crystal & system & method & remark & isotropic ⁷³Ge hyperfine constant [MHz] & anisotropic ⁷³Ge hyperfine coupling constant b (A∥ = a + 2b) [MHz] \\
\hline
germanium-I & substitutional yttrium dopant (Y$_{\mathrm{Ge}}$), at the measured lattice, charge 0, spin 1/2, about C3v symmetry, nucleus: Ge with 4 Ge at 2.43 to 2.61 Å and 1 Y at 2.92 Å, 5.68 Å from the atom with the most spin, mean of 3 alike & PBEsol on HSE06 geometries & this charge is never the stable one; probably depends on the cell's size; sensitive to the k-mesh; the isotropic part lacks core polarization & -5.28 & -1.42 \\